Computed values

Task: estimate the HSE06 result for Pd3Ag2 [P4/mmm] (+2% biaxial strain in the (001) plane).
Answer: mean biaxial stress (tension positive) 2.094 GPa

Q: What does r²SCAN give for Ta2Co2Al [No. 127] (+1.5% biaxial strain in the (001) plane)?
A: The mean biaxial stress (tension positive) is 3.850 GPa.